Simulation summary

* URhAl (P-62m), +1.5% uniaxial strain along [0001]: DFT-PBEsol density of states within about 0.2 eV of the Fermi level 1.668 states/eV per atom, spin polarisation near the Fermi level 49.99 %, largest spin moment on one atom 1.580 μB, energy relative to the unstrained cell 1.427 meV/atom, uniaxial stress, positive in tension 1.795 GPa [measured: unstrained URhAl (ZrNiAl type, P-62m): ordered moment 0.94 μB (for U, polarized neutron diffraction)]